1. BaIr4In6 (space group I-42m), (001) surface, 9.9 Å film: optB88-vdW calculated Eg 0.00 eV
2. Ga₅NP₄ (space group I-4, No. 82): TASK calculated Eg 2.47 eV
3. Al₆N₂P₃As (space group Cm, No. 8): DFT-r2SCAN calculated Eg 0.82 eV
4. SnHf₈ (space group I4/mmm, No. 139), (100) surface plane, 18.9 Å thick film: DFT-r2SCAN calculated Eg 0.00 eV